Calculated properties

diamond cubic Si, Li-Au pair (Li_i–Au_Si), most stable geometry for each charge state; hybrid DFT (HSE06); relaxation volume ΔV_rel of the -1 charge state, Fermi energy at the valence band edge: 8.6 Å^3; relaxation volume in charge state -1 with the Fermi level at the conduction band minimum: 11.5 Å^3; (dE_f/dε_∥)_min over orientations, (001) biaxial strain, tension positive, q = -1, E_F = E_VBM: -77 meV/%; (dE_f/dε_∥)_max over orientations, (001) biaxial strain, tension positive, q = -1, E_F = E_VBM: -61 meV/%; lowest slope of formation energy vs. tensile strain among defect orientations, uniaxial stress along [110], charge -1, Fermi level at the valence band maximum: -62 meV/%; upper limit over orientations of the formation energy vs. tensile strain slope, uniaxial stress along [110], charge -1, Fermi energy at the valence band edge: 5 meV/%
vitreous GeSe2, reaction Ge-Se + NH3 → Ge-NH2 + H-Se of one molecule with one Ge-Se bond, one representative site, d(Ge–Se) = 2.35 Å, ∠Ge–Se–Ge = 107°, attacked Ge bound to 4 Se, leaving Se to 2 Ge; transition-state theory on r²SCAN+rVV10 (remark: not checked against measurements; a learned potential made the glass; may be several orders of magnitude too high; the highest of 2 saddles; no tunnelling or back reaction); log₁₀ k (k in s⁻¹, from the reactant complex, 25 °C): -7.4; log10(r/s⁻¹) for the per-bond rate r at 25 °C and an equilibrium gas pressure of 1 bar: -13.7
InAs (F-43m, No. 216), [100] tensile test at a constant confining pressure of 8 GPa, other stresses relaxed, stress and strain measured from the hydrostatically compressed state; DFT (r2SCAN) (remark: past the first instability in r2SCAN); shortest interatomic distance d(In–As) at the highest stress for pairs that were neighbours before straining: 2.68 Å; d_max(In–As) at peak stress over pairs that are neighbors at zero strain: 2.68 Å
rhenium-doped R3m InGaZnO4 with a dopant concentration of 1.4×10²¹ cm⁻³ (11.1% of the zinc sites), crystal whose Ga and Zn sit in distinct layers, charge-neutral dopants in a periodic supercell, lattice of the undoped host from r2SCAN, local symmetry 1, spin-orbit omitted; HSE06 on r²SCAN geometries (remark: not checked against measurements; another form is close in energy, and other methods may prefer it); computed mean energy of the second-lowest majority-spin impurity band in the gap above the valence band edge: 1.51 eV; computed E − E_V at the bottom of the second-lowest majority-spin in-gap impurity band: 1.49 eV; computed upper edge of the second-lowest majority-spin in-gap impurity band relative to the VBM: 1.52 eV; filling of the second-lowest majority-spin impurity band in the gap: 100 %; fraction on the rhenium atom of the second-lowest majority-spin impurity band in the gap: 67 %; proportion of the second-lowest in-gap impurity band localised on the neighbours of Re (majority spin): 21 %
Re_3/WC(0001)-W (clean surface, W-terminated), not reacted with the substrate; r²SCAN+rVV10 (remark: this method missed its lab check); energy difference between heaped or upright and flat-lying structures (former minus latter): 3.12 eV
ordered Hf0.5Zr0.5O2 (Pc, No. 7), W atom occupying a Hf lattice site (W_Hf), polar orthorhombic phase, Hf and Zr in alternate (001) planes, charge -1, spin 3/2, about C1 symmetry, nucleus: O with 1 Zr at 2.11 Å, 1 Hf at 2.12 Å and 1 W at 2.13 Å, 2.13 Å from the atom with the most spin; PBEsol on HSE06 geometries; isotropic hyperfine parameter a for ¹⁷O: 1.40 MHz; electron–nuclear dipolar coupling constant T for ¹⁷O (A∥ = A_iso + 2T): 1.42 MHz; spin-up minus spin-down electron count in the atom's Voronoi cell: 0.093 electrons
H transfer to the surface (SiHI2* → SiI2* + H*) on the Si-terminated Mo3Si(110) slab with a preadsorbed O layer of 5.9 atoms nm⁻², surface cell area 1.35 nm²; harmonic transition-state theory on RPBE//rev-vdW-DF2 (remark: the layer rearranges into a higher form than its reference, and a lower one may exist; an adsorbed state may be short-lived); common logarithm of the rate constant of the back reaction in s⁻¹ per site, at 300 °C and unit coverages: 9.9
4H-SiC (P63mc), Ti on Si's site next to interstitial O, 4H polytype, charge -1, spin 1/2, on the quasi-cubic site of Si, about Cs symmetry, nucleus: C with 4 Si at 1.86 to 1.92 Å, 4.7 Å from the atom with the most spin; hybrid DFT (HSE06) (remark: this charge is never the stable one; sensitive to the k-mesh); isotropic ¹³C hyperfine coupling constant: 24.5 MHz; dipolar ¹³C hyperfine coupling constant T (A∥ = a_iso + 2T): 0.97 MHz; spin-up minus spin-down electron count in the atom's Voronoi cell: 0.012 electrons; atomic s spin population ρ_s (PAW sphere): 0.003 electrons; N_p↑ − N_p↓ in the atom's PAW sphere: 0.005 electrons
pristine p(2×2)-reconstructed Ge(100) with buckled dimers, Co atom (bonded to 7 C, and to Ge of the surface) of intact adsorbed CoCp(CO)2, areal coverage of 0.78 per square nanometer; r²SCAN on r²SCAN+rVV10 geometries; net Bader charge of the cobalt atom in the ground state: 0.54 e
gas-phase dissociative ionization e⁻ + YH(OEt)2 → Y(OEt)2 + H⁺ + 2 e⁻; CCSD(T)//ωB97X-D3(BJ) (remark: not checked against measurements); 0 K thermochemical limit for the reaction: 16.52 eV
the reaction SiHF3* → SiHF2* + F* on Pt(111); harmonic transition-state theory on rev-vdW-DF2 (remark: this method missed its lab check on barriers; it probably has a faster way to split; DFT didn't follow the whole path); 200 °C forward rate constant, log10(k/s⁻¹): 0.2; 300 °C forward rate constant, log10(k/s⁻¹): 2.1; 400 °C forward rate constant, log10(k/s⁻¹): 3.5; common logarithm of the rate constant of the back reaction in s⁻¹ per site, at 300 °C and unit coverages: 12.0; log10 of the reaction probability per incident gas molecule at 300 °C: -11.4
a-In–Ga–Zn–O with cation ratio In:Ga:Zn = 2:1:2, mean spectrum of 8 random O atoms, quenched, defect-free, sample ID 6, 1 eV broadening applied, energy calibrant: measured ZnO peak; r²SCAN with half a core hole (remark: not checked against measurements; a learned potential made the glass); cross section at the 1st of 2 maxima in the O K-edge NEXAFS spectrum: 0.92 Mb; O K-edge XAS peak cross-section (peak 2 of 2): 0.87 Mb